Simulation summary

* Ge (Fd$\bar{3}$m, #227), ordered alloy with C substituting for 1 of 16 Ge atoms, charge-neutral Ge$_{15}$C cell with F$\bar{4}$3m symmetry, sheared on the (111) plane in the [11$\bar{2}$] direction, remaining stresses relaxed to zero: r2SCAN meta-GGA ΔV/V$_0$ at shear strain γ = 1.4% 0.1 %, ΔV/V$_0$ at shear strain γ = 3.5% 0.1 %, ΔV/V$_0$ at shear strain γ = 7% 0.1 %, ΔV/V$_0$ at shear strain γ = 10.5% -0.1 %, ΔV/V$_0$ at shear strain γ = 14% -0.3 %, ΔV/V$_0$ at shear strain γ = 17.5% -0.5 %
* ZnO (P6$_3$mc, #186), wurtzite, uniaxial compression along [10$\bar{1}$0], all other stress components relaxed: r2SCAN meta-GGA ΔV/V$_0$ at a compressive strain of 0.8% -0.2 %, ΔV/V$_0$ at a compressive strain of 2% -0.6 %, ΔV/V$_0$ at a compressive strain of 4% -1.2 %, ΔV/V$_0$ at a compressive strain of 6% -1.9 %, ΔV/V$_0$ at a compressive strain of 8% -2.7 %, ΔV/V$_0$ at a compressive strain of 10% -3.5 %
* SiC (F-43m), under a constant hydrostatic pressure of 8 GPa, in tension along [100], other stresses relaxed, stress and strain counted from the hydrostatic state: r2SCAN meta-GGA volumetric strain at a tensile strain of 30% 23.2 %, volumetric strain at a tensile strain of 32.5% 26.1 %, volumetric strain at a tensile strain of 35% 27.9 %, volumetric strain at a tensile strain of 37.5% 29.6 %, volumetric strain at a tensile strain of 40% 30.1 %
* Cu (Fm-3m), ordered alloy with Mo on 1 of 16 Cu sites, neutral Cu15Mo cell of symmetry Im-3m, in tension along [110], other stresses relaxed: r2SCAN meta-GGA (remark: run without spin, though a magnetic state lies lower at the highest stress) volumetric strain at a tensile strain of 1% 0.3 %, volumetric strain at a tensile strain of 2.5% 0.6 %, volumetric strain at a tensile strain of 5% 1.1 %, volumetric strain at a tensile strain of 6.2% 1.2 %, volumetric strain at a tensile strain of 6.9% 1.2 %, volumetric strain at a tensile strain of 7.5% 1.2 %
* AlTi$_2$N (P6$_3$/mmc, #194), MAX phase, uniaxial tension along [0001], all other stress components relaxed: r2SCAN meta-GGA volumetric strain at a tensile strain of 1% 0.6 %, volumetric strain at a tensile strain of 2.5% 1.4 %, volumetric strain at a tensile strain of 5% 3.1 %, volumetric strain at a tensile strain of 7.5% 4.8 %, volumetric strain at a tensile strain of 10% 6.7 %, volumetric strain at a tensile strain of 12.5% 8.7 %
* Co (P63/mmc), in shear on (11-22) along [-1-123], other stresses relaxed: DFT (PBEsol) ΔV/V$_0$ at shear strain γ = 14.9% 1.3 %, ΔV/V$_0$ at shear strain γ = 15.8% 1.4 %, ΔV/V$_0$ at shear strain γ = 17.5% 1.6 %
* NbAl3 (I4/mmm), D022 structure, in uniaxial strain normal to (110), lateral lattice held: r2SCAN meta-GGA volumetric strain at a tensile strain of 1.2% 1.2 %, volumetric strain at a tensile strain of 3% 3.0 %, volumetric strain at a tensile strain of 6% 6.0 %, volumetric strain at a tensile strain of 9% 9.0 %, volumetric strain at a tensile strain of 12% 12.0 %, volumetric strain at a tensile strain of 15% 15.0 %
* LiF (Fm-3m), in tension along [111], other stresses relaxed: r2SCAN meta-GGA (remark: past the first instability in r2SCAN) volumetric strain at a tensile strain of 17.5% 15.7 %, volumetric strain at a tensile strain of 20% 18.4 %, volumetric strain at a tensile strain of 22.5% 21.4 %, volumetric strain at a tensile strain of 25% 24.5 %, volumetric strain at a tensile strain of 27.5% 27.9 %, volumetric strain at a tensile strain of 30% 31.5 %
* NbN (Fm$\bar{3}$m, #225), under uniaxial tension along [210], all other stress components relaxed: r2SCAN meta-GGA (remark: in r2SCAN the structure is unstable, or nearly so, even before it's strained) volumetric strain at a tensile strain of 1% 0.3 %, volumetric strain at a tensile strain of 2.5% 0.8 %, volumetric strain at a tensile strain of 3.8% 1.2 %, volumetric strain at a tensile strain of 4.4% 1.4 %, volumetric strain at a tensile strain of 5% 1.5 %, volumetric strain at a tensile strain of 6.2% 1.8 %
* BeTe (F$\bar{4}$3m, #216), under uniaxial tension along [110], all other stress components relaxed: r2SCAN meta-GGA volumetric strain at a tensile strain of 1% 0.6 %, volumetric strain at a tensile strain of 2.5% 1.5 %, volumetric strain at a tensile strain of 5% 2.8 %, volumetric strain at a tensile strain of 7.5% 4.1 %, volumetric strain at a tensile strain of 10% 5.4 %, volumetric strain at a tensile strain of 12.5% 6.6 %
* CuI (F$\bar{4}$3m, #216), sheared along [11$\bar{2}$] on (111), cell otherwise free to relax: r2SCAN meta-GGA ΔV/V$_0$ at shear strain γ = 1.4% 0.0 %, ΔV/V$_0$ at shear strain γ = 3.5% 0.0 %, ΔV/V$_0$ at shear strain γ = 7% -0.1 %, ΔV/V$_0$ at shear strain γ = 10.5% -0.2 %, ΔV/V$_0$ at shear strain γ = 14% -0.4 %, ΔV/V$_0$ at shear strain γ = 17.5% -0.7 %
* ZrS$_2$ (P$\bar{3}$m1, #164), 1T phase, [0001] uniaxial tensile loading, remaining stresses relaxed to zero: r2SCAN+rVV10 volumetric strain at a tensile strain of 1% 0.9 %, volumetric strain at a tensile strain of 2.5% 2.3 %, volumetric strain at a tensile strain of 5% 4.7 %, volumetric strain at a tensile strain of 7.5% 7.1 %, volumetric strain at a tensile strain of 8.8% 8.4 %, volumetric strain at a tensile strain of 10% 9.6 %
* InAs (F$\bar{4}$3m, #216), sheared along [1$\bar{1}$0] on (110), cell otherwise free to relax: r2SCAN meta-GGA ΔV/V$_0$ at shear strain γ = 42% -6.6 %, ΔV/V$_0$ at shear strain γ = 45.5% -7.9 %, ΔV/V$_0$ at shear strain γ = 49% -9.2 %, ΔV/V$_0$ at shear strain γ = 52.5% -10.7 %
* WSe$_2$ (P6$_3$/mmc, #194), 2H structure, tensile strain applied along [10$\bar{1}$0], other strain components free to relax: r2SCAN+rVV10 volumetric strain at a tensile strain of 30% 17.9 %, volumetric strain at a tensile strain of 32.5% 20.0 %
* ZnSe (F$\bar{4}$3m, #216), sheared along [1$\bar{1}$0] on (111), cell otherwise free to relax: r2SCAN meta-GGA ΔV/V$_0$ at shear strain γ = 42% -5.6 %, ΔV/V$_0$ at shear strain γ = 45.5% -6.5 %
* BeO (P6$_3$mc, #186), wurtzite, uniaxial tension along [10$\bar{1}$0], all other stress components relaxed: r2SCAN meta-GGA volumetric strain at a tensile strain of 1% 0.6 %, volumetric strain at a tensile strain of 2.5% 1.6 %, volumetric strain at a tensile strain of 5% 3.2 %, volumetric strain at a tensile strain of 7.5% 4.9 %, volumetric strain at a tensile strain of 10% 6.6 %, volumetric strain at a tensile strain of 12.5% 8.6 %